First-principles data

Task: estimate the r2SCAN result for the recoil ejection of H from the surface of (111) face of silicon with every top atom singly terminated by hydrogen and a subsequent HF loading of 5.2 nm⁻² (H atom 1.44 Å below the topmost atom, with 1 H-Si bond to the surface, recoil along the outward surface normal, 1.15 nm² cell, 0 K).
Answer: interatomic distance in the H–Si bond to the surface before momentum transfer 1.48 Å and Bader partial charge on the recoil hydrogen atom before it is kicked -0.60 e